Simulation summary

Zr2SiN4 [Fddd] by PET-MAD, harmonic, on a structure that the potential relaxed and DFT didn't → MLIP-predicted lowest ω_opt(Γ) (< 0 if imaginary) 134 1/cm, MLIP highest zone-center phonon frequency without the non-analytical correction 875 1/cm, MLIP-predicted frequency of the softest cell-doubling mode (negative for an unstable mode) 94 1/cm, imaginary soft-mode frequency from an ML potential (most negative value, 0 if none) 0 1/cm, maximum phonon frequency (machine-learning potential) 907 1/cm, average vibrational frequency calculated with a machine-learned force field 452 1/cm
tantalum germanide (TaGe) [#63] by r²SCAN → total magnetic moment per atom 0.0 μ_B/atom
CaCuMgVSe4 [#11] by r²SCAN → calculated VBM–CBM gap 0.4 eV
nickel copper gold selenide (NiCuAuSe) [#71], ISPIN = 1 by r²SCAN+rVV10 → formation enthalpy -0.1 eV atom⁻¹
calcium palladium telluride (Ca2Pd2Te) [#166] by r²SCAN → total magnetic moment per atom 0.0 μ_B/atom
zinc gallium titanium oxide (ZnGa2TiO6) [#8] by PET-MAD, harmonic, on a structure that the potential relaxed and DFT didn't → MLIP-predicted lowest ω_opt(Γ) (< 0 if imaginary) -150 1/cm, MLIP highest zone-center phonon frequency without the non-analytical correction 779 1/cm, MLIP-predicted frequency of the softest cell-doubling mode (negative for an unstable mode) -150 1/cm, imaginary soft-mode frequency from an ML potential (most negative value, 0 if none) -150 1/cm, maximum phonon frequency (machine-learning potential) 795 1/cm
intermetallic Cr3Ni3Pd [#123] by r²SCAN → ρ_calc 8.40 g cm⁻³, decomposition energy (negative if stable) 46 meV per atom, E_coh 4.07 eV atom⁻¹, density of states at the Fermi level 0.97 per eV per atom
tantalum niobium germanide (TaNb8Ge) [#166] by r²SCAN → average volume per atom 18 Å3/atom